| crystal | symmetry | theory | formation energy from the elements [eV/atom] |
|---|---|---|---|
| La4TiZrO10 | Amm2 | PBEsol | -3.42 |